DFT results

Calculations on an O atom (bonded to 1 Ga and 3 Zn at 1.84 to 2.10 Å) in amorphous InGaZnO4 cooled from the melt at 3 K/ps (defect-free, quenched sample 3) with DFT (r2SCAN) (remark: such values missed their lab check; a learned potential made the glass) yield a quadrupole coupling C_Q of ¹⁷O of -2.86 MHz and a field-gradient asymmetry η of 0.17.